Q: What does rev-vdW-DF2 give for P/Cu(111) adlayer system with atomic P (0.9 nm² cell)?
A: The Φ(θ = 1.1 nm⁻²) is 5.20 eV, the layer-averaged Bader charge of the adsorbates at a surface density of 1.1 nm⁻² is -0.24 e, the Φ(θ = 4.4 nm⁻²) is 5.11 eV, the layer-averaged Bader charge of the adsorbates at a surface density of 4.4 nm⁻² is -0.16 e, the Φ(θ = 6.7 nm⁻²) is 4.98 eV and the layer-averaged Bader charge of the adsorbates at a surface density of 6.7 nm⁻² is -0.11 e.

Task: estimate the rev-vdW-DF2 result for an adlayer of atomic Al on Mo(110) (1.12 nm² cell).
Answer: Φ(θ = 0.9 nm⁻²) 4.67 eV, layer-averaged Bader charge of the adsorbates at a surface density of 0.9 nm⁻² 0.47 e, Φ(θ = 10.7 nm⁻²) 4.44 eV, layer-averaged Bader charge of the adsorbates at a surface density of 10.7 nm⁻² 0.27 e, Φ(θ = 12.5 nm⁻²) 4.50 eV and layer-averaged Bader charge of the adsorbates at a surface density of 12.5 nm⁻² 0.24 e

Task: estimate the RPBE on rescaled r²SCAN geometries result for a substrate-free layer, 4.04 nm thick, parallel to the (110) plane of tungsten (W) (Im3̄m, cubic) (18 atomic layers) (remark: this method missed its lab check on elements' work functions).
Answer: electron work function 4.65 eV

Q: What does rev-vdW-DF2//r²SCAN+rVV10 give for H-adsorbed Al(100) (θ = 12.6 H/nm², initially adsorbate-free surface) (1.27 nm² cell) (remark: r2SCAN+rVV10 missed its lab check on level shifts)?
A: The electronic work function is 4.34 eV and the work function change upon surface modification is -0.10 eV.

Q: What does rev-vdW-DF2 give for an adlayer of cod on Ir(211) (1.82 nm² cell, cod: 1,5-cyclooctadiene)?
A: The Φ(θ = 2.2 nm⁻²) is 3.88 eV, the layer-averaged Bader charge of the adsorbates at a surface density of 2.2 nm⁻² is -0.22 e, the Φ(θ = 2.7 nm⁻²) is 3.99 eV, the layer-averaged Bader charge of the adsorbates at a surface density of 2.7 nm⁻² is -0.17 e, the Φ(θ = 3.3 nm⁻²) is 4.25 eV and the layer-averaged Bader charge of the adsorbates at a surface density of 3.3 nm⁻² is -0.13 e.

Task: estimate the r²SCAN+rVV10 result for initially bare Ru(0001), after adsorbing 4.0 Br per nm² (0.76 nm² cell) (remark: this method missed its lab check on level shifts).
Answer: electronic work function 4.69 eV and work function change upon surface modification -0.39 eV

Q: What does rev-vdW-DF2 give for the platinum (111) surface with adsorbed Al(CH₃) (1.29 nm² cell)?
A: The Φ(θ = 0.8 nm⁻²) is 5.50 eV, the layer-averaged Bader charge of the adsorbates at a surface density of 0.8 nm⁻² is 1.44 e, the Φ(θ = 3.1 nm⁻²) is 4.80 eV, the layer-averaged Bader charge of the adsorbates at a surface density of 3.1 nm⁻² is 1.41 e, the Φ(θ = 4.7 nm⁻²) is 4.56 eV and the layer-averaged Bader charge of the adsorbates at a surface density of 4.7 nm⁻² is 1.40 e.

Task: estimate the r²SCAN+rVV10 result for a pseudomorphic Ta overlayer on V(100) (2 monolayers) (remark: the slab's magnetism may be an artefact).
Answer: work function, φ 4.79 eV, shortest distance between the first layer and substrate V atoms 2.70 Å, net Bader charge per atom of the first layer 0.01 e, magnitude of the Hirshfeld spin moment per top-layer atom 0.00 μ_B and surface-layer d-band centre with respect to the Fermi level 0.79 eV

Task: estimate the rev-vdW-DF2 result for F/RhAl(110) adlayer system with atomic F on the mixed Al/Rh termination (1.01 nm² cell) (remark: the surface itself rearranges; may be far too high, as forms that rebuild the surface were set aside).
Answer: Φ(θ = 11.9 nm⁻²) 6.58 eV and layer-averaged Bader charge of the adsorbates at a surface density of 11.9 nm⁻² -0.86 e

Task: estimate the rev-vdW-DF2 result for the P* adlayer on a tetragonal MoSi₂(110) slab (Mo/Si termination) (1.25 nm² cell) (remark: at best metastable in rev-vdW-DF2).
Answer: Φ(θ = 16.8 nm⁻²) 4.48 eV and layer-averaged Bader charge of the adsorbates at a surface density of 16.8 nm⁻² -0.26 e

Q: What does RPBE//r²SCAN+rVV10 give for initially bare cubic TaN(100), after replacing 2.6 N per nm² by O (0.77 nm² cell) (remark: a rebuilt layer, which a real surface needn't reach; r2SCAN+rVV10's magnetism here may be an artefact; the starting surface has a lower form)?
A: The electronic work function is 4.56 eV and the work function change upon surface modification is 1.62 eV.

Q: What does r²SCAN+rVV10 give for a pseudomorphic Al overlayer on W(110) (2 monolayers)?
A: The work function, φ is 4.27 eV, the shortest distance between the first layer and substrate W atoms is 2.69 Å, the net Bader charge per atom of the first layer is 0.55 e and the magnitude of the Hirshfeld spin moment per top-layer atom is 0.00 μ_B.

Q: What does rev-vdW-DF2 give for Si-terminated TiSi(210) (lattice parameters b < c < a) covered with atomic oxygen (0.97 nm² cell) (remark: the surface itself rearranges)?
A: The Φ(θ = 10.3 nm⁻²) is 5.31 eV, the layer-averaged Bader charge of the adsorbates at a surface density of 10.3 nm⁻² is -1.42 e, the Φ(θ = 12.3 nm⁻²) is 5.39 eV, the layer-averaged Bader charge of the adsorbates at a surface density of 12.3 nm⁻² is -1.45 e, the Φ(θ = 14.4 nm⁻²) is 5.51 eV and the layer-averaged Bader charge of the adsorbates at a surface density of 14.4 nm⁻² is -1.41 e.

Q: What does rev-vdW-DF2//r²SCAN+rVV10 give for a rearranged form of bare C54-TiSi2(001), after adsorbing 15.3 Cl per nm² (1.57 nm² cell) (remark: a rebuilt layer, which a real surface needn't reach)?
A: The electronic work function is 5.72 eV and the work function change upon surface modification is 1.13 eV.

Q: What does rev-vdW-DF2 give for SiH₃ adlayer on the Co/Si-terminated CoSi(100) surface (1.17 nm² cell) (remark: at best metastable in rev-vdW-DF2)?
A: The Φ(θ = 7.7 nm⁻²) is 4.86 eV, the layer-averaged Bader charge of the adsorbates at a surface density of 7.7 nm⁻² is -0.01 e, the Φ(θ = 10.2 nm⁻²) is 5.49 eV and the layer-averaged Bader charge of the adsorbates at a surface density of 10.2 nm⁻² is -0.15 e.

Task: estimate the PBEsol on rescaled r²SCAN geometries result for a free-standing 1.23 nm thick (111) film of CoSi2 (Fm-3m) (12 atomic layers, both faces Si-terminated and cut 0.77 Å above the next Co layer) (remark: this method missed its lab check on elements' work functions).
Answer: electron work function 5.07 eV

Q: What does r²SCAN+rVV10 give for initially bare TiN(111), ending in Ti, after replacing 3.2 N per nm² by 3 Cl each (0.93 nm² cell) (remark: r2SCAN+rVV10's magnetism here may be an artefact)?
A: The electronic work function is 4.13 eV and the work function change upon surface modification is -0.44 eV.

Q: What does rev-vdW-DF2 give for an adlayer of atomic Br on Si-terminated Mo3Si(110) (1.35 nm² cell) (remark: at best metastable in rev-vdW-DF2)?
A: The Φ(θ = 11.8 nm⁻²) is 5.38 eV and the layer-averaged Bader charge of the adsorbates at a surface density of 11.8 nm⁻² is -0.38 e.

Q: What does rev-vdW-DF2 give for an adlayer of atomic F on Si-terminated Mo5Si3(110) (1.01 nm² cell) (remark: the surface itself rearranges; at best metastable in rev-vdW-DF2; may be far too high, as forms that rebuild the surface were set aside)?
A: The Φ(θ = 17.9 nm⁻²) is 6.80 eV and the layer-averaged Bader charge of the adsorbates at a surface density of 17.9 nm⁻² is -0.80 e.

Q: What does rev-vdW-DF2 give for CN adlayer on the Ni/Si-terminated NiSi(111) surface (1.16 nm² cell)?
A: The Φ(θ = 6.0 nm⁻²) is 7.09 eV, the layer-averaged Bader charge of the adsorbates at a surface density of 6.0 nm⁻² is -1.29 e, the Φ(θ = 6.9 nm⁻²) is 7.42 eV and the layer-averaged Bader charge of the adsorbates at a surface density of 6.9 nm⁻² is -1.19 e.

Q: What does r²SCAN+rVV10 give for Pd(110) at zero adsorbate coverage (0.86 nm² cell) (remark: its electronic state is in doubt; r2SCAN+rVV10's magnetism here may be an artefact)?
A: The electronic work function is 4.75 eV.

Q: What does rev-vdW-DF2 give for CO adlayer on the Si-terminated WSi₂(112) surface (tetragonal phase) (1.24 nm² cell) (remark: at best metastable in rev-vdW-DF2; a forced packing, past saturation)?
A: The Φ(θ = 12.9 nm⁻²) is 5.98 eV and the layer-averaged Bader charge of the adsorbates at a surface density of 12.9 nm⁻² is -0.70 e.

Task: estimate the r²SCAN result for a free-standing 1.05 nm thick (110) film of RuAl (Pm-3m) (5 atomic layers) (remark: this method missed its lab check on elements' work functions; magnetic here, unlike the bulk, perhaps spuriously).
Answer: electron work function 4.79 eV

Task: estimate the RPBE on rescaled r²SCAN geometries result for a substrate-free layer, 3.09 nm thick, parallel to the (101̄0) plane of osmium (Os) (P6₃/mmc, hexagonal) (26 atomic layers, both faces Os-terminated and cut 0.79 Å above the next layer) (remark: this method missed its lab check on elements' work functions).
Answer: electron work function 4.93 eV

Task: estimate the RPBE on rescaled r²SCAN geometries result for a substrate-free layer, 0.55 nm thick, parallel to the (100) plane of iridium monosilicide (IrSi) (Pnma, orthorhombic) (6 atomic layers, both faces Si-terminated and cut 1.00 Å above the next Ir layer) (remark: this method missed its lab check on elements' work functions).
Answer: electron work function 5.00 eV

Task: estimate the r²SCAN+rVV10 result for pseudomorphic V on Cu(111) (3 monolayers).
Answer: work function, φ 5.50 eV, shortest distance between the first layer and substrate Cu atoms 2.62 Å, net Bader charge per atom of the first layer 0.21 e, magnitude of the Hirshfeld spin moment per top-layer atom 0.00 μ_B and surface-layer d-band centre with respect to the Fermi level 0.74 eV

Task: estimate the r²SCAN result for a substrate-free layer, 1.21 nm thick, parallel to the (110) plane of nickel monoaluminide (NiAl) (Pm3̄m, cubic) (6 atomic layers, with 8.6 O atoms/nm² adsorbed in an ordered layer on the top face) (remark: this method missed its lab check on elements' work functions).
Answer: electron work function W, mean of the top and bottom sides 5.24 eV

Task: estimate the rev-vdW-DF2 result for the nickel (111) surface with adsorbed AlCl (0.85 nm² cell).
Answer: Φ(θ = 1.2 nm⁻²) 5.59 eV, layer-averaged Bader charge of the adsorbates at a surface density of 1.2 nm⁻² 1.00 e, Φ(θ = 3.5 nm⁻²) 4.66 eV, layer-averaged Bader charge of the adsorbates at a surface density of 3.5 nm⁻² 0.96 e, Φ(θ = 4.7 nm⁻²) 4.95 eV and layer-averaged Bader charge of the adsorbates at a surface density of 4.7 nm⁻² 0.98 e

Task: estimate the rev-vdW-DF2 result for Br/Al₃Ta(110) adlayer system with atomic Br on the Al termination (1.4 nm² cell) (remark: the surface itself rearranges; at best metastable in rev-vdW-DF2; may be far too high, as forms that rebuild the surface were set aside).
Answer: Φ(θ = 9.3 nm⁻²) 5.14 eV and layer-averaged Bader charge of the adsorbates at a surface density of 9.3 nm⁻² -0.77 e

Task: estimate the r²SCAN+rVV10 result for a coherent epitaxial Pd layer on a one-monolayer-thick WSe₂ sheet (3 monolayers).
Answer: work function, φ 4.53 eV, shortest distance between the first layer and substrate Se atoms 2.50 Å, net Bader charge per atom of the first layer -0.02 e, magnitude of the Hirshfeld spin moment per top-layer atom 0.08 μ_B and surface-layer d-band centre with respect to the Fermi level -1.67 eV

Task: estimate the r²SCAN+rVV10 result for pseudomorphic Os on Ru(0001) (2 monolayers).
Answer: work function, φ 5.42 eV, shortest distance between the first layer and substrate Ru atoms 2.65 Å, net Bader charge per atom of the first layer 0.06 e, magnitude of the Hirshfeld spin moment per top-layer atom 0.00 μ_B and surface-layer d-band centre with respect to the Fermi level -1.84 eV

Task: estimate the r²SCAN+rVV10 result for a pseudomorphic W overlayer on Nb(110) (3 monolayers).
Answer: work function, φ 4.76 eV, shortest distance between the first layer and substrate Nb atoms 2.77 Å, net Bader charge per atom of the first layer -0.26 e, magnitude of the Hirshfeld spin moment per top-layer atom 0.00 μ_B and surface-layer d-band centre with respect to the Fermi level 0.14 eV